formula	space group	case	functional	remark	result
orthorhombic dinickel silicide	Pnma	zinc diffusion via vacancies, Ni sublattice, paired with V_Ni, lattice parameters b < a < c	DFT (r2SCAN)	-	net Bader charge of the Zn atom in the transition state 0.27 e; Zn magnetic moment at the saddle point 0 μB; defect relaxation volume in the saddle-point configuration 2.9 Å^3; nearest zinc-silicon distance at the transition state 2.40 Å; nearest zinc-nickel distance at the transition state 2.50 Å
Ga₂O₃ (amorphous)	-	O atom (bonded to 3 Ga; 3.31 Å from the defect) at an O vacancy holding one H (charge +1; as H on metal; the missing O was bonded to 3 Ga; nearest metals Ga at 1.9 Å, Ga at 2.0 Å, Ga at 2.4 Å, Ga at 2.8 Å and Ga at 3.6 Å)	DFT (r2SCAN)	such values missed their lab check; a learned potential made the glass	C_Q (e²qQ/h) of ¹⁷O 6.49 MHz; η (EFG) 0.08
clean rutile SnO₂ (110) surface	-	ordered monolayer of the carboxylic acid C12H22O2 (R-COOH → RCOO* + H*, R = undec-10-enyl, H* on a surface anion), 2-molecule cell, 4.66 molecules/nm²	rev-vdW-DF2	this kind of calculation missed its lab check; sensitive to the slab's thickness; not every molecule is bonded to the surface; protons moved, so the layer isn't quite the equation's product	height of the monolayer's topmost atom above that of the uncoated surface, excluding hydrogen atoms 13.0 Å
polar Pca2₁ ZrO₂ containing Y on 12.5% of cation sites together with compensating O-site vacancies on 3.12% of O sites	-	(001) growth plane, -2% biaxial strain, disorder represented by a single quasi-random Zr₂₈Y₄O₆₂ supercell	DFT (PBEsol)	not checked against measurements; a more distorted form of the stress-free polar phase is lower; linear only in small fields	average low-frequency dielectric constant at constant strain 32.0; film k value (static, out-of-plane, fixed strain) 49.6; static dielectric constant along the long a axis at fixed strain 20.5; strain-clamped static dielectric constant εbb 25.9; εcc(0) at fixed strain, c being the polar axis 49.6